Calculated properties

[DFT (r2SCAN)] amorphous ternary oxide containing indium and gallium in a mole ratio of 2 to 1, O atom (bonded to 3 In and 1 Ga at 1.90 to 2.42 Å), defect-free, quenched sample 5 (remark: such values missed their lab check; a learned potential made the glass): ¹⁷O quadrupolar coupling constant C_Q = -3.48 MHz, quadrupolar asymmetry = 0.48
[DFT (r2SCAN)] amorphous In-Ga-Zn oxide (In:Ga:Zn = 10:1:1), O atom (bonded to 4 In; 3.68 Å from the defect) at an O vacancy (charge +2; the missing O was bonded to 4 In; nearest metals In at 2.1 Å, In at 2.4 Å, In at 2.4 Å, In at 2.7 Å and In at 3.6 Å) (remark: such values missed their lab check; a learned potential made the glass): ¹⁷O quadrupolar coupling constant C_Q = 2.18 MHz, quadrupolar asymmetry = 0.52